We ran r2SCAN meta-GGA on the (100) facet of Sr-Nb-Ir compound SrNbIr in P4/nmm (4.5 Å film) and found that its mean nearest-neighbor separation is 2.607 Å, its z_max − z_min of the slab's atomic positions is 3.148 Å and its closest atom–atom distance is 2.369 Å.

When a Ge atom occupying a P lattice site (site 3 of 3) in In2Al4P3As3 in P3m1 (1 in 12) is calculated with HSE06 hybrid DFT, the calculated widest band gap in the vicinity of the Fermi level is 1.742 eV and the calculated highest occupied to lowest unoccupied eigenvalue gap is 0.000 eV.

We ran HSE06 hybrid DFT on a neutral Y-on-Ni antisite in YNi2Zn3 in P6/mmm (36-atom cell, from the pure elements) (remark: doubtful: it includes the strain energy of another functional's geometry) and found that its ΔE_f is 2.19 eV.

We ran HISS+SOC on the (11-20) facet of ordered Hg0.2Zn0.8S0.2Te0.8 in R3m (4.3 Å film) (remark: doubtful: it includes the strain energy of another functional's geometry) and found that its surface energy is 0.16 J m-2.

When an O atom occupying a N lattice site in titanium nitride (Ti6N) in P-31m (1 in 4) is calculated with r2SCAN meta-GGA, the density of states within about 0.4 eV of the Fermi energy is 0.811 states/eV per atom.

When a Ti atom occupying a Ru lattice site in ruthenium thallium fluoride (RuTlF6) in R-3 (1 in 4) is calculated with PBEsol+SOC, the net spin magnetic moment per cell is 7.969 μ_B, the largest atomic spin magnetic moment is 1.911 μ_B and the maximum on-site orbital magnetic moment (absolute value) is 0.035 μ_B.

When Hf substituting for Ta in 1T-TaS2 in P-3m1 (1 in 9) is calculated with r2SCAN+D3(BJ), the cell parameter a is 3.389 Å, the c lattice constant is 5.914 Å, the average of the 6 shortest interatomic distances from the doping site is 2.510 Å and the relative variation of the volume per atom is 1.409 %.

We ran r2SCAN meta-GGA on In2AlGa3N2As4 in P1 (remark: doubtful: it includes the strain energy of another functional's geometry) and found that its formation enthalpy is -0.32 eV per atom.

When a Te atom occupying a Sb lattice site in In5NAs3Sb in R3m (1 in 4) is calculated with r2SCAN+SOC, the density of states within about 0.4 eV of the Fermi energy is 0.073 states/eV per atom.

When the (11-20) facet of erbium thallium selenide (ErTlSe2) in R-3m (4.1 Å film) is calculated with DFT (PBEsol) (remark: doubtful: the smearing may have much effect on the result), the net spin moment is 0.74 μB/atom.

When a neutral Sc-site vacancy in Y-Sc-Au compound Y2ScAu2 in P4/mbm (30-atom cell) is calculated with r2SCAN meta-GGA, the mean radial shift ⟨Δr⟩ of the defect's first neighbours (negative if inward) is 0.178 Å and the largest host-atom relaxation distance is 0.186 Å.

We ran HSE06 hybrid DFT on a Te atom occupying an As lattice site (site 3 of 3) in Ga5AlAs3Sb3 in Cm (1 in 9) and found that its calculated widest band gap in the vicinity of the Fermi level is 0.847 eV and its calculated highest occupied to lowest unoccupied eigenvalue gap is 0.000 eV.

We ran r2SCAN+D3(BJ)-ATM on a neutral Hf-site vacancy (next to 6 N) in Hf8C3N3S2 in P-3m1 (48-atom cell, from the pure elements) and found that its ΔE_f is 1.93 eV.

When Cd substituting for Zn (site 5 of 5) in Mg3Zn5S7Se in P3m1 (1 in 15) is calculated with r2SCAN meta-GGA, the energy of substitution is 0.35 eV.

When the (110) facet of Mg-Pt-Ni compound Mg8Pt2Ni in C2/m (12.8 Å film) is calculated with WC, the WF is 3.15 eV.

When the (110) facet of Ag-Cu compound Ag2Cu7 in I4/mmm (7.7 Å film) is calculated with HSE06 hybrid DFT, the calculated VBM–CBM gap is 0.00 eV.

When a two-dimensional structure of mercury vanadium oxide (HgVO3) in P-1 (1 layer) is calculated with HSE06+D3(BJ), the average electron effective mass is 1.18 mₑ.

We ran DFT (PBEsol) on the (11-20) surface of MgHg2ZnTe4 in R3m (4.5 Å film) and found that its calculated lowest direct band-gap energy E_dir is 1.828 eV.

When a Mn atom occupying a Cu lattice site (site 2 of 3) in Y-Pd-Cu compound Y6PdCu5 in Cmmm (1 in 15) is calculated with DFT (PBEsol), the density of states within about 0.4 eV of the Fermi energy is 0.756 states/eV per atom, the spin polarization near E_F is -10.11 %, the net spin magnetic moment per cell is 3.158 μ_B and the largest atomic spin magnetic moment is 3.380 μ_B.

When the (110) facet of Hf-Au-Zn compound HfAu2Zn in Fm-3m (4.6 Å film) is calculated with r2SCAN+SOC, the surface energy is 1.24 J m-2.

When the (11-20) surface of CaNbB4 in P6/mmm (9.3 Å film) is calculated with SevenNet-l3i5 (machine-learned potential), the surface energy is 1.73 J m-2.

We ran AM05 on an As atom occupying a Ge lattice site in ilmenite-type magnesium metagermanate (1 in 8) and found that its net spin magnetic moment per cell is 0.926 μ_B and its largest atomic spin magnetic moment is 0.220 μ_B.

When a Ge atom occupying a P lattice site (site 1 of 2) in B7P2As3Sb2 in R3m (1 in 6) is calculated with optB86b-vdW (remark: doubtful: it includes the strain energy of another functional's geometry), the energy of substitution is 1.25 eV.

When ordered Mg0.5Zn0.5GeP2 in I-4 is calculated with SCAN+rVV10, the hole effective mass (harmonic mean over directions) is 0.258 mₑ.